Crystal & Space group & Theory & Result \\
\hline
Nb2Rh5Pt5 & C2/m & PET-MAD-S 1.6 (machine-learned potential) & Hill-averaged shear modulus G$_{H}$ 110.0 GPa; VRH-averaged elastic modulus E 285.4 GPa; isotropic Poisson ratio (VRH) 0.297; isotropic aggregate V$_{P}$ 4.955 km s⁻¹; shear sound speed (polycrystalline) 2.662 km s⁻¹; elastic Debye temperature θ$_{D}$ 359.4 K \\
LiNbO3-type zinc metastannate & - & rigid-ion Morse (force field) & Hill-averaged shear modulus G$_{H}$ 97.83 GPa; VRH-averaged elastic modulus E 248.5 GPa; c$_{11}$ 311.4 GPa; c$_{12}$ 112.6 GPa; c$_{13}$ 116.8 GPa; c$_{33}$ 305.6 GPa \\
FePdPt$_{3}$ & P$\bar{1}$ & PET-OMat-S (machine-learned potential) & Hill-averaged shear modulus G$_{H}$ 68.47 GPa; VRH-averaged elastic modulus E 179.8 GPa; highest Γ-point phonon frequency of the simulation cell 210.0 cm^-1; isotropic Poisson ratio (VRH) 0.313; isotropic aggregate V$_{P}$ 3.894 km s⁻¹; shear sound speed (polycrystalline) 2.033 km s⁻¹ \\
Cu4Ni & I4/m & EAM (force field) & Hill-averaged shear modulus G$_{H}$ 58.16 GPa; VRH-averaged elastic modulus E 152.5 GPa; c$_{11}$ 196.7 GPa; c$_{12}$ 93.10 GPa; c$_{13}$ 113.4 GPa; c$_{33}$ 176.1 GPa \\
ordered Zr$_{3}$Se$_{1.5}$S$_{0.5}$ & Amm2 & PET-MAD-S 1.6 (machine-learned potential) & Hill-averaged shear modulus G$_{H}$ 41.40 GPa; VRH-averaged elastic modulus E 105.9 GPa; highest Γ-point phonon frequency of the simulation cell 274.1 cm^-1; Zr$_{3}$Se$_{2}$–Zr$_{3}$S$_{2}$ mixing energy (I4/mmm endmembers as reference) 8.941 meV atom⁻¹; isotropic Poisson ratio (VRH) 0.279; isotropic aggregate V$_{P}$ 4.647 km s⁻¹ \\
CaAu2Al & P63/mmc & SevenNet-0 (machine-learned potential) & Hill-averaged shear modulus G$_{H}$ 22.45 GPa; VRH-averaged elastic modulus E 60.47 GPa; c$_{11}$ 110.6 GPa; c$_{12}$ 69.49 GPa; c$_{13}$ 46.74 GPa; c$_{33}$ 71.60 GPa \\
TiCoGa$_{2}$ & Cmcm & MACE-MPA-0 (machine-learned potential) & Hill-averaged shear modulus G$_{H}$ 53.11 GPa; VRH-averaged elastic modulus E 141.4 GPa; isotropic Poisson ratio (VRH) 0.331; isotropic aggregate V$_{P}$ 5.391 km s⁻¹; shear sound speed (polycrystalline) 2.710 km s⁻¹; elastic Debye temperature θ$_{D}$ 374.2 K \\
Rb$_{2}$Li$_{4}$Ac$_{2}$BiSb$_{3}$ & Cm & HSE06 & Hill-averaged shear modulus G$_{H}$ 19.44 GPa; VRH-averaged elastic modulus E 46.17 GPa; RbLi$_{2}$AcBi$_{2}$–RbLi$_{2}$AcSb$_{2}$ mixing energy (P$\bar{3}$m1 endmembers as reference) 0.699 meV atom⁻¹; isotropic Poisson ratio (VRH) 0.188; isotropic aggregate V$_{P}$ 3.107 km s⁻¹; shear sound speed (polycrystalline) 1.927 km s⁻¹ \\
Li$_{2}$HgBr$_{4}$ & I$\bar{4}$ & PET-OMat-S (machine-learned potential) & Hill-averaged shear modulus G$_{H}$ 5.06 GPa; VRH-averaged elastic modulus E 13.16 GPa; c$_{11}$ 15.01 GPa; c$_{12}$ 10.07 GPa; c$_{13}$ 8.57 GPa; c$_{33}$ 14.66 GPa \\
CoNi3B4 & Cm & SevenNet-l3i5 (machine-learned potential) & Hill-averaged shear modulus G$_{H}$ 82.45 GPa; VRH-averaged elastic modulus E 225.8 GPa; highest Γ-point phonon frequency of the simulation cell 739.6 cm^-1; NiB–CoB mixing energy (Cmcm endmembers as reference) 6.670 meV atom⁻¹; isotropic Poisson ratio (VRH) 0.369; isotropic aggregate V$_{P}$ 7.419 km s⁻¹ \\
Ac$_{4}$Cu$_{4}$O$_{4}$Se$_{3}$S & I4mm & MACE-MPA-0 (machine-learned potential) & Hill-averaged shear modulus G$_{H}$ 31.83 GPa; VRH-averaged elastic modulus E 82.08 GPa; highest Γ-point phonon frequency of the simulation cell 469.7 cm^-1; AcCuOS–AcCuOSe mixing energy (P4/nmm endmembers as reference) -1.655 meV atom⁻¹; isotropic Poisson ratio (VRH) 0.289; isotropic aggregate V$_{P}$ 3.686 km s⁻¹ \\
Ti$_{2}$MoWGe$_{4}$Si$_{4}$ & C222 & PET-OMAD-S (machine-learned potential) & Hill-averaged shear modulus G$_{H}$ 106.2 GPa; VRH-averaged elastic modulus E 260.4 GPa; highest Γ-point phonon frequency of the simulation cell 396.0 cm^-1; TiWGe$_{2}$Si$_{2}$–TiMoGe$_{2}$Si$_{2}$ mixing energy (F222 endmembers as reference) -0.555 meV atom⁻¹; isotropic Poisson ratio (VRH) 0.226; isotropic aggregate V$_{P}$ 6.310 km s⁻¹ \\